Calculated properties

* gaseous MeCp, name: methylcyclopentadienyl radical: binary-encounter-Bethe (BEB) theory on G0W0 levels//ωB97X-D3(BJ) (remark: not checked against measurements) total electron-impact ionization cross section at 70 eV 15.1 Å², total electron-impact ionization cross section at 100 eV 14.5 Å², total electron-impact ionization cross section at 200 eV 11.4 Å², total electron-impact ionization cross section at 500 eV 6.62 Å², total electron-impact ionization cross section at 1000 eV 3.99 Å²
* gaseous Ga(OAc)2, name: bis(acetato)gallium: binary-encounter-Bethe (BEB) theory on G0W0 levels//ωB97X-D3(BJ) (remark: not checked against measurements) total electron-impact ionization cross section at 70 eV 18.2 Å², total electron-impact ionization cross section at 100 eV 18.4 Å², total electron-impact ionization cross section at 200 eV 15.6 Å², total electron-impact ionization cross section at 500 eV 9.80 Å², total electron-impact ionization cross section at 1000 eV 6.15 Å²
* AlN(0001), with three F for every four top Al atoms, surface Al atom (bonded to 3 N, and to C of the adsorbate; 1.8 Å below the adsorbate-free surface's top heavy atom) beside intact adsorbed CO, coverage 1.00 per nm²: r2SCAN on r2SCAN+rVV10 geometries (remark: the slab has an unscreened polarization field; a bond of the surface opens) Bader charge of Al (ground state) 2.40 e, Bader charge of Al (with the core hole, counting its charge) 2.66 e
* Si_In-substituted γ-InSe (R3m) at an Si fraction of 3.12% on the In site, 5.3×10²⁰ cm⁻³, bulk layered crystal, periodic array of neutral dopants, site beside 3 Se and 1 In (in its layer's upper half, along z), at the undoped r2SCAN+rVV10 lattice, site symmetry 3m, no spin-orbit coupling: HSE06 on r2SCAN+rVV10 geometries (remark: this method missed its lab check; another form is close in energy, and other methods may prefer it) calculated change in the band gap (undoped host with as many electrons in jellium) -0.030 eV
* HNMe2 adsorbed on α-cristobalite SiO2(101) with 4.9 OCH3 per nm², coverage 0.61 per nm², intact: r2SCAN+rVV10 (remark: distant slab atoms move, so it may depend on the cell's size) deformation energy of the surface 0.07 eV, deformation energy of the adsorbate 0.00 eV, interaction energy of the deformed adsorbate and surface -0.48 eV, nonlocal dispersion term of the adsorption energy -0.24 eV
* germanium, Ga-vacancy complex, in its lowest form at each charge: HSE06 (remark: the spin is unsure) transition level above the valence band top at a hydrostatic volume change of -1.5% (0/-1) 0.137 eV, transition level above the valence band top at a hydrostatic volume change of +1.5% (0/-1) 0.142 eV, transition level above the valence band top at +2% biaxial strain in the (001) plane in the most favourable orientation (0/-1) 0.021 eV, transition level above the valence band top at -1% strain under uniaxial stress along [110] in the most favourable orientation (0/-1) 0.118 eV, transition level above the valence band top at +1% strain under uniaxial stress along [110] in the most favourable orientation (0/-1) 0.119 eV
* GaAl3P4 (P-43m), Ce on Ga's site, an ordered alloy: DD-RSH-CAM (remark: less sure for a partly filled d or f shell; a charge may not be stable; not checked against measurements) transition level above valence band (+1/0) 0.04 eV, transition level below conduction band (+1/0) 2.42 eV
* Cl transfer to the surface (Al(CH3)2Cl* → Al(CH3)2* + Cl*) on the Al-terminated RuAl(100) slab with a preadsorbed F layer of 13.0 atoms nm⁻², 1.07 nm² cell: harmonic transition-state theory on rev-vdW-DF2 (remark: this method missed its lab check on clean surfaces' barriers; the layer rearranges into a higher form than its reference, and a lower one may exist; any barrier to entering the layer is left out; may be too fast, as any rise to the separated fragments isn't counted) log10 of the reaction probability per collision from the gas (300 °C, if the layer doesn't block it) 0.0
* amorphous Ga-Zn-O with Ga:Zn = 1:2, Ga atom (bonded to 4 O; 3.57 Å from the defect) at an O vacancy with one H 4.0 Å away (charge -1; as H on metal; the missing O was bonded to 1 Ga and 2 Zn; the metals nearest to the vacant site are Zn at 1.4 Å, Zn at 1.7 Å, Ga at 2.1 Å, Ga at 3.1 Å and Zn at 3.2 Å): HSE06 on r2SCAN geometries (remark: such values missed their lab check; a learned potential made the glass; metals trap two of the electrons, and in HSE06 such forms are almost never as stable as charge +1) quadrupole coupling C_Q of ⁷¹Ga 11.2 MHz
* adsorbed CH2CH on Rh(100): rev-vdW-DF2 net Bader charge on the adsorbate -0.28 e, work function change on adsorption (one adsorbate per 1.16 nm²) -0.35 eV, highest harmonic wavenumber of the adsorbate 2938 cm-1
* N on O's site near the interface of Al2SiO5 on GaN(0001), 0.8 Å into the amorphous Al2SiO5 from interface 1, the Ga face, (0001), of GaN against Al2SiO5, at a site bonded to 2 Al + 1 Ga: r²SCAN (remark: one site in one model; a metastable level in HSE06; not converged with the cell's size; the same calculation in HSE06 missed its lab check) transition level above valence band of GaN (+2/+1) 1.10 eV
* monoclinic Hf0.25Zr0.75O2, space group P21/c, doped with gadolinium (6.25% of cation sites) and containing 1.56% compensating oxygen vacancies, stress-free, one quasi-random Zr23Hf7Gd2O63 cell: PBEsol (remark: not checked against measurements) energy relative to the polar Pca21 phase -43.4 meV per formula unit
* intermetallic Mo3Al (#223), W dopant on a Mo site: optB86b-vdW on r2SCAN geometries (remark: not checked against measurements) solution energy (against bulk W and bulk Mo) 0.22 eV
* surface reaction SiBrCH3_ads → CH3_ads + SiBr_ads over Mo(110): harmonic transition-state theory on rev-vdW-DF2 (remark: this method missed its lab check on barriers) log10 of the forward rate constant in s⁻¹ (200 °C) 9.4, log10 of the forward rate constant in s⁻¹ (300 °C) 10.0, log10 of the forward rate constant in s⁻¹ (400 °C) 10.5
* amorphous In-Zn-O with In:Zn = 1:2, Zn atom (bonded to 4 O; 3.18 Å from the defect) at interstitial H (charge -1; as H on metal; nearest metals Zn at 1.6 Å, In at 1.8 Å, Zn at 2.4 Å, Zn at 2.9 Å and Zn at 3.1 Å): LAK on r2SCAN geometries (remark: such values missed their lab check; a learned potential made the glass; usually not the lowest form at this charge) quadrupole coupling C_Q of ⁶⁷Zn 24.1 MHz
* h-boron nitride (#194), defect pair of a C dopant on a N site and a Mg dopant on a B site, at the measured lattice, charge +1, spin 1/2, about Cs symmetry, nucleus: N with 3 B at 1.44 to 1.45 Å, 2.45 Å from the atom with the most spin, mean of 2 alike, the lower in isotropic coupling's size of 2 such: HSE06 isotropic ¹⁴N hyperfine coupling a 5.95 MHz, axial ¹⁴N hyperfine coupling b (A∥ = a + 2b) 1.86 MHz, quadrupole coupling eQVzz/h of ¹⁴N -0.15 MHz, field-gradient asymmetry η 0.72, net spin on the atom (in its Voronoi cell) 0.029 electrons, net s spin on the atom (in its PAW sphere) 0.002 electrons